DFT results

compound & space group & case & method & remark & result \\
\hline
hydroxyl-covered monoclinic HfO2(-111) with OH densities of 2.3 nm⁻² (terminal) and 2.3 nm⁻² (bridging) & - & C atom (in C4H11O3Si; bonded to 3 H and C; one of 2 alike) of the adsorbed product of the step O-Si(OEt)3* + H2O → O-Si(OH)(OEt)2* + EtOH (earlier: Si(OEt)4 binds at O-H and loses OEt as EtOH), coverage = 0.76/nm2 & r2SCAN on r2SCAN+rVV10 geometries & the product may have lower forms & Bader charge of C (ground state) 0.04 e; Bader charge of C (with the core hole, counting its charge) -1.08 e; adsorbate's gain of Bader electrons with the core hole (which overstates the charge transfer) 0.11; range of the initial-state C 1s shifts over the like atoms (highest less lowest) 0.22 eV \\
pristine (0001) facet of β-phase Si3N4 & - & C atom (in C2F3; bonded to 2 F and C, and to Si of the surface) of reacted hexafluorobutadiene (split into C2F3 (on N and Si), C2F2 (on N and Si) and F (on Si)), coverage = 0.67/nm2 & r2SCAN on r2SCAN+rVV10 geometries & the surface is metastable, as it has a lower form; other products may be lower & Bader charge of C (ground state) 0.73 e \\
bare, distorted (100) surface of cubic TaN & - & C atom (bonded to 3 H and Al, and to Ta of the surface) of intact adsorbed AlMe2Cl, coverage = 0.65/nm2 & r2SCAN on r2SCAN+rVV10 geometries & the thin slab distorts; the surface is metastable, as it has a lower form & Bader charge of C (ground state) -0.76 e; Bader charge of C (with the core hole, counting its charge) -1.42 e; adsorbate's gain of Bader electrons with the core hole (which overstates the charge transfer) 0.35 \\
low (α) cristobalite SiO2(101) with 4.9 Si-H per nm² & - & C atom (in C2H5O2; bonded to H, 2 O and C) of reacted acetic acid (turned into C2H5O2 (with H from the slab, on Si)), coverage = 0.61/nm2 & r2SCAN on r2SCAN+rVV10 geometries & other products may be lower & Bader charge of C (ground state) 1.08 e; Bader charge of C (with the core hole, counting its charge) -0.04 e; adsorbate's gain of Bader electrons with the core hole (which overstates the charge transfer) 0.11 \\
fluorinated wurtzite ZnO(10-10), with 11.9 F per nm² & - & C atom (bonded to 2 H, O and C) of intact adsorbed EtOH, coverage 0.75 per nm² & r2SCAN on r2SCAN+rVV10 geometries & the surface is metastable, as it has a lower form & Bader charge of C (ground state) 0.40 e; Bader charge of C (with the core hole, counting its charge) -0.59 e; adsorbate's gain of Bader electrons with the core hole (which overstates the charge transfer) 0.13 \\
bare (111)-oriented iridium surface & - & C atom (in C5H7O2; bonded to 3 H and C; one of 2 alike) of the adsorbed product of the step Cu(acac)2 → Cu(acac)* + acac*, coverage = 0.98/nm2 & r2SCAN on r2SCAN+rVV10 geometries & the product may have lower forms & Bader charge of C (ground state) -0.05 e; Bader charge of C (with the core hole, counting its charge) -1.14 e; adsorbate's gain of Bader electrons with the core hole (which overstates the charge transfer) 0.61 \\
a-Si2N2O with 1.7 NH2/nm², 3.4 OH/nm² and 3.4 NH/nm² & - & C atom (bonded to 2 H and 2 C; one of 2 alike) of intact adsorbed butanal, coverage = 0.85/nm2 & r2SCAN on r2SCAN+rVV10 geometries & one small patch, and a learned potential made the glass; the surface is metastable, as it has a lower form & Bader charge of C (ground state) 0.08 e; Bader charge of C (with the core hole, counting its charge) -1.06 e; adsorbate's gain of Bader electrons with the core hole (which overstates the charge transfer) 0.14; range of the initial-state C 1s shifts over the like atoms (highest less lowest) 0.05 eV \\
bare Si0.5Ge0.5(100), with buckled dimers (p(2×2)) & - & C atom (in C8H13Pt; bonded to 3 H and C) of reacted Pt(MeCp)Me3 (split into C8H13Pt (on Ge and Si) and CH3 (on Si)), coverage 0.82 per nm² & r2SCAN on r2SCAN+rVV10 geometries & one random arrangement of the alloy; other products may be lower & Bader charge of C (ground state) -0.05 e; Bader charge of C (with the core hole, counting its charge) -1.16 e; adsorbate's gain of Bader electrons with the core hole (which overstates the charge transfer) 0.28 \\
clean (101)-oriented anatase-type TiO2 surface & - & C atom (bonded to 3 F and C; one of 2 alike) of intact adsorbed hexafluoroacetylacetone (enol), coverage = 0.86/nm2 & r2SCAN on r2SCAN+rVV10 geometries & at best metastable, as a reacted form is lower & Bader charge of C (ground state) 1.80 e; Bader charge of C (with the core hole, counting its charge) 0.84 e; adsorbate's gain of Bader electrons with the core hole (which overstates the charge transfer) 0.20; range of the initial-state C 1s shifts over the like atoms (highest less lowest) 0.22 eV \\
bare Pt(111) & - & C atom (in C6H18HfN3; bonded to 3 H and N; one of 6 alike) of the adsorbed product of the step Hf(NMe2)4 → Hf(NMe2)3* + NMe2*, coverage 0.94 per nm² & r2SCAN on r2SCAN+rVV10 geometries & the program warned about the relaxation's electronic state; the product may have lower forms; the hole is probably overscreened in this small cell; a charge-transfer final state, so the main line may lie higher & Bader charge of C (with the core hole, counting its charge) -0.74 e; adsorbate's gain of Bader electrons with the core hole (which overstates the charge transfer) 0.59 \\
clean 4H-SiC(11-20) surface & - & surface C atom (bonded to 3 Si, and to Hf of the adsorbate; level with the adsorbate-free surface's top heavy atom) beside intact adsorbed Hf(NMe2)4, coverage = 0.93/nm2 & r2SCAN on r2SCAN+rVV10 geometries & partly dissociated, with a bond stretched by over 18% & Bader charge of C (ground state) -2.57 e; Bader charge of C (with the core hole, counting its charge) -2.27 e \\
Ta4N5 & I4/m & interstitial carbon, preferred site, C with 1 neighboring N, host N displaced from regular lattice positions & DFT-r2SCAN & - & Bader charge of C -0.88 e; Bader volume of C 9.7 Å³ \\
bare (110)-oriented tungsten surface & - & C atom (bonded to 2 H, C and Ga, and to W of the surface; one of 3 alike) of intact adsorbed GaEt3, coverage = 0.88/nm2 & r2SCAN on r2SCAN+rVV10 geometries & at best metastable, as a reacted form is lower & Bader charge of C (ground state) -0.43 e; Bader charge of C (with the core hole, counting its charge) -1.20 e; adsorbate's gain of Bader electrons with the core hole (which overstates the charge transfer) 0.60; range of the initial-state C 1s shifts over the like atoms (highest less lowest) 0.12 eV \\
clean (001)-oriented C54 TiSi2 surface & - & C atom (bonded to 2 F and 2 C; one of 4 alike) of intact adsorbed octafluorocyclobutane, coverage = 0.64/nm2 & r2SCAN on r2SCAN+rVV10 geometries & the thin slab distorts; the surface is metastable, as it has a lower form; at best metastable, as a reacted form is lower & Bader charge of C (ground state) 1.32 e; Bader charge of C (with the core hole, counting its charge) 0.29 e; adsorbate's gain of Bader electrons with the core hole (which overstates the charge transfer) 0.87; range of the initial-state C 1s shifts over the like atoms (highest less lowest) 0.25 eV \\
clean AlN(10-10) surface & - & C atom (in C5H2F5O2; bonded to H and 2 C, and to N of the surface) of reacted hexafluoroacetylacetone (enol) (split into C5H2F5O2 (on Al and N) and F (on Al)), coverage = 1.08/nm2 & r2SCAN on r2SCAN+rVV10 geometries & other products may be lower & Bader charge of C (ground state) 0.34 e; Bader charge of C (with the core hole, counting its charge) -0.69 e; adsorbate's gain of Bader electrons with the core hole (which overstates the charge transfer) 0.68 \\
(111) face of silicon in which each topmost atom carries one CH3 & - & surface C atom (bonded to 3 H, and to F of the adsorbate; 3.1 Å above the adsorbate-free surface's top heavy atom) beside reacted XeF2 (split into Xe (with no bond to the surface), CH3F (with CH3 from the slab, with no bond to the surface) and F (on Si)), coverage = 0.87/nm2 & r2SCAN on r2SCAN+rVV10 geometries & other products may be lower & Bader charge of C (ground state) 0.50 e \\